La2O2Se [P-3m1] (at 300 K) was studied in r2SCAN, where its lattice thermal conductivity κ_L of an individual 100 nm crystallite along the a axis equals 6.7 W/(m K), its intragrain lattice thermal conductivity along b for a grain size of 100 nm equals 6.7 W/(m K) and its intragranular κ_lat along the c axis (grain size 100 nm) equals 4.9 W/(m K).
Within r2SCAN, tetragonal KNa2BN2 [I4/mmm] (temperature: 300 K) is found to have a lattice thermal conductivity κ_L of an individual 100 nm crystallite along the a axis of 3.0 W/(m K), an intragrain lattice thermal conductivity along b for a grain size of 100 nm of 3.0 W/(m K) and an intragranular κ_lat along the c axis (grain size 100 nm) of 2.1 W/(m K).
gamma′-gallium(II) selenide (temperature: 600 K) was studied in r2SCAN+rVV10, where its lattice thermal conductivity κ_L of an individual 100 nm crystallite along the a axis equals 6.1 W/(m K), its intragrain lattice thermal conductivity along b for a grain size of 100 nm equals 6.1 W/(m K) and its intragranular κ_lat along the c axis (grain size 100 nm) equals 0.50 W/(m K).
Within r2SCAN, hexagonal La3BeSbS7 [P63] (temperature: 300 K) is found to have a lattice thermal conductivity κ_L of an individual 100 nm crystallite along the a axis of 0.82 W/(m K), an intragrain lattice thermal conductivity along b for a grain size of 100 nm of 0.82 W/(m K) and an intragranular κ_lat along the c axis (grain size 100 nm) of 1.1 W/(m K).
Within r2SCAN+U, triclinic nickel metavanadate (temperature: 600 K) is found to have a lattice thermal conductivity κ_L of an individual 100 nm crystallite along the a axis of 2.9 W/(m K), an intragrain lattice thermal conductivity along b for a grain size of 100 nm of 2.6 W/(m K) and an intragranular κ_lat along the c axis (grain size 100 nm) of 2.9 W/(m K).
Within r2SCAN+U, tetragonal MgCoF4 [I41md] (temperature: 600 K) is found to have a lattice thermal conductivity κ_L of an individual 100 nm crystallite along the a axis of 3.8 W/(m K), an intragrain lattice thermal conductivity along b for a grain size of 100 nm of 3.8 W/(m K) and an intragranular κ_lat along the c axis (grain size 100 nm) of 5.2 W/(m K).
orthorhombic Sr2LaNbN4 [Pmn21] (temperature: 300 K) was studied in r2SCAN, where its lattice thermal conductivity κ_L of an individual 100 nm crystallite along the a axis equals 4.3 W/(m K), its intragrain lattice thermal conductivity along b for a grain size of 100 nm equals 2.7 W/(m K) and its intragranular κ_lat along the c axis (grain size 100 nm) equals 5.8 W/(m K).
NaP2 [C2/m] (at 600 K) was studied in r2SCAN, where its lattice thermal conductivity κ_L of an individual 100 nm crystallite along the a axis equals 0.62 W/(m K), its intragrain lattice thermal conductivity along b for a grain size of 100 nm equals 2.7 W/(m K) and its intragranular κ_lat along the c axis (grain size 100 nm) equals 0.72 W/(m K).
Within r2SCAN, monoclinic BaPd2S4 [P21/m] (temperature: 300 K) is found to have a lattice thermal conductivity κ_L of an individual 100 nm crystallite along the a axis of 1.9 W/(m K), an intragrain lattice thermal conductivity along b for a grain size of 100 nm of 2.9 W/(m K) and an intragranular κ_lat along the c axis (grain size 100 nm) of 1.3 W/(m K).
Within r2SCAN, Sr3CaCu2O6 [Cm] (at 300 K) is found to have a lattice thermal conductivity κ_L of an individual 100 nm crystallite along the a axis of 3.5 W/(m K), an intragrain lattice thermal conductivity along b for a grain size of 100 nm of 5.0 W/(m K) and an intragranular κ_lat along the c axis (grain size 100 nm) of 3.4 W/(m K).
Within r2SCAN+rVV10, orthorhombic Ba2ZnSe3 [Pnma] (temperature: 600 K) is found to have a lattice thermal conductivity κ_L of an individual 100 nm crystallite along the a axis of 0.59 W/(m K), an intragrain lattice thermal conductivity along b for a grain size of 100 nm of 1.0 W/(m K) and an intragranular κ_lat along the c axis (grain size 100 nm) of 0.61 W/(m K).
Within r2SCAN+rVV10, orthorhombic CuP4Se4I [Cmce] (temperature: 300 K) is found to have a lattice thermal conductivity κ_L of an individual 100 nm crystallite along the a axis of 1.1 W/(m K), an intragrain lattice thermal conductivity along b for a grain size of 100 nm of 0.33 W/(m K) and an intragranular κ_lat along the c axis (grain size 100 nm) of 0.67 W/(m K).
trigonal Hf2N2S [P-3m1] (temperature: 600 K) was studied in r2SCAN, where its lattice thermal conductivity κ_L of an individual 100 nm crystallite along the a axis equals 5.8 W/(m K), its intragrain lattice thermal conductivity along b for a grain size of 100 nm equals 5.8 W/(m K) and its intragranular κ_lat along the c axis (grain size 100 nm) equals 2.4 W/(m K).
monoclinic LiLa2OsO6 [P21/c] (temperature: 300 K) was studied in r2SCAN, where its lattice thermal conductivity κ_L of an individual 100 nm crystallite along the a axis equals 2.5 W/(m K), its intragrain lattice thermal conductivity along b for a grain size of 100 nm equals 1.8 W/(m K) and its intragranular κ_lat along the c axis (grain size 100 nm) equals 2.5 W/(m K).
Within r2SCAN, rutile stannic oxide [P42/mnm] (temperature: 600 K) is found to have a lattice thermal conductivity κ_L of an individual 100 nm crystallite along the a axis of 11 W/(m K), an intragrain lattice thermal conductivity along b for a grain size of 100 nm of 11 W/(m K) and an intragranular κ_lat along the c axis (grain size 100 nm) of 17 W/(m K).
SrCo2O4 [P21/m] (at 600 K) was studied in r2SCAN+U, where its lattice thermal conductivity κ_L of an individual 100 nm crystallite along the a axis equals 12 W/(m K), its intragrain lattice thermal conductivity along b for a grain size of 100 nm equals 7.7 W/(m K) and its intragranular κ_lat along the c axis (grain size 100 nm) equals 3.4 W/(m K).
Within r2SCAN, CsLi2BS3 [Pnma] (at 300 K) is found to have a lattice thermal conductivity κ_L of an individual 100 nm crystallite along the a axis of 0.50 W/(m K), an intragrain lattice thermal conductivity along b for a grain size of 100 nm of 0.63 W/(m K) and an intragranular κ_lat along the c axis (grain size 100 nm) of 0.55 W/(m K).
Within r2SCAN, monoclinic Co4MnS8 [C2/m] (temperature: 600 K) (remark: metallic, and in good metals electrons carry most of the heat; the lattice part leaves out scattering by electrons, so may be too high) is found to have a lattice thermal conductivity κ_L of an individual 100 nm crystallite along the a axis of 0.95 W/(m K), an intragrain lattice thermal conductivity along b for a grain size of 100 nm of 5.3 W/(m K) and an intragranular κ_lat along the c axis (grain size 100 nm) of 3.6 W/(m K).
Within r2SCAN+rVV10, tetragonal Cd2SnSiAs4 [I-42m] (temperature: 300 K) is found to have a lattice thermal conductivity κ_L of an individual 100 nm crystallite along the a axis of 3.5 W/(m K), an intragrain lattice thermal conductivity along b for a grain size of 100 nm of 3.5 W/(m K) and an intragranular κ_lat along the c axis (grain size 100 nm) of 1.9 W/(m K).
orthorhombic Al5P3Se3 [Pmm2] (temperature: 300 K) was studied in r2SCAN, where its lattice thermal conductivity κ_L of an individual 100 nm crystallite along the a axis equals 15 W/(m K), its intragrain lattice thermal conductivity along b for a grain size of 100 nm equals 4.4 W/(m K) and its intragranular κ_lat along the c axis (grain size 100 nm) equals 5.9 W/(m K).
Within r2SCAN, orthorhombic SrMgO2 [Pnma] (temperature: 300 K) is found to have a lattice thermal conductivity κ_L of an individual 100 nm crystallite along the a axis of 4.9 W/(m K), an intragrain lattice thermal conductivity along b for a grain size of 100 nm of 7.4 W/(m K) and an intragranular κ_lat along the c axis (grain size 100 nm) of 3.5 W/(m K).
Within r2SCAN, GaCrSe3 [Pnma] (at 600 K) is found to have a lattice thermal conductivity κ_L of an individual 100 nm crystallite along the a axis of 1.3 W/(m K), an intragrain lattice thermal conductivity along b for a grain size of 100 nm of 6.1 W/(m K) and an intragranular κ_lat along the c axis (grain size 100 nm) of 1.4 W/(m K).
tetragonal Ag2Cu2O3 [I41/amd] (temperature: 600 K) was studied in r2SCAN, where its lattice thermal conductivity κ_L of an individual 100 nm crystallite along the a axis equals 2.6 W/(m K), its intragrain lattice thermal conductivity along b for a grain size of 100 nm equals 2.6 W/(m K) and its intragranular κ_lat along the c axis (grain size 100 nm) equals 2.1 W/(m K).
Within r2SCAN, monoclinic Cu2CdGeSe3S [Cm] (temperature: 300 K) is found to have a lattice thermal conductivity κ_L of an individual 100 nm crystallite along the a axis of 1.9 W/(m K), an intragrain lattice thermal conductivity along b for a grain size of 100 nm of 1.8 W/(m K) and an intragranular κ_lat along the c axis (grain size 100 nm) of 1.7 W/(m K).
CuPtPS2 [Cmc21] (at 600 K) was studied in r2SCAN, where its lattice thermal conductivity κ_L of an individual 100 nm crystallite along the a axis equals 5.7 W/(m K), its intragrain lattice thermal conductivity along b for a grain size of 100 nm equals 1.6 W/(m K) and its intragranular κ_lat along the c axis (grain size 100 nm) equals 4.2 W/(m K).
pyrolusite (manganese dioxide) (temperature: 300 K) was studied in r2SCAN+U, where its lattice thermal conductivity κ_L of an individual 100 nm crystallite along the a axis equals 26 W/(m K), its intragrain lattice thermal conductivity along b for a grain size of 100 nm equals 26 W/(m K) and its intragranular κ_lat along the c axis (grain size 100 nm) equals 50 W/(m K).
Within r2SCAN+rVV10, orthorhombic BaMgMnTe3 [Cmcm] (temperature: 300 K) is found to have a lattice thermal conductivity κ_L of an individual 100 nm crystallite along the a axis of 1.2 W/(m K), an intragrain lattice thermal conductivity along b for a grain size of 100 nm of 0.76 W/(m K) and an intragranular κ_lat along the c axis (grain size 100 nm) of 0.63 W/(m K).
farringtonite-type cobalt(II) phosphate [P21/c] (temperature: 300 K) was studied in r2SCAN+U, where its lattice thermal conductivity κ_L of an individual 100 nm crystallite along the a axis equals 3.7 W/(m K), its intragrain lattice thermal conductivity along b for a grain size of 100 nm equals 2.3 W/(m K) and its intragranular κ_lat along the c axis (grain size 100 nm) equals 3.4 W/(m K).
trigonal NiMnSe2 [P-3m1] (temperature: 600 K) was studied in r2SCAN, where its lattice thermal conductivity κ_L of an individual 100 nm crystallite along the a axis equals 1.6 W/(m K), its intragrain lattice thermal conductivity along b for a grain size of 100 nm equals 1.6 W/(m K) and its intragranular κ_lat along the c axis (grain size 100 nm) equals 1.7 W/(m K).
Al2(CN2)3 [R-3c] (at 600 K) was studied in r2SCAN, where its lattice thermal conductivity κ_L of an individual 100 nm crystallite along the a axis equals 5.0 W/(m K), its intragrain lattice thermal conductivity along b for a grain size of 100 nm equals 5.0 W/(m K) and its intragranular κ_lat along the c axis (grain size 100 nm) equals 7.5 W/(m K).
Within r2SCAN+rVV10, rhombohedral zinc tin arsenide [R3m] (temperature: 300 K) is found to have a lattice thermal conductivity κ_L of an individual 100 nm crystallite along the a axis of 7.7 W/(m K), an intragrain lattice thermal conductivity along b for a grain size of 100 nm of 7.7 W/(m K) and an intragranular κ_lat along the c axis (grain size 100 nm) of 4.1 W/(m K).
SrMgGe [P4/nmm] (at 300 K) was studied in r2SCAN, where its lattice thermal conductivity κ_L of an individual 100 nm crystallite along the a axis equals 3.7 W/(m K), its intragrain lattice thermal conductivity along b for a grain size of 100 nm equals 3.7 W/(m K) and its intragranular κ_lat along the c axis (grain size 100 nm) equals 3.0 W/(m K).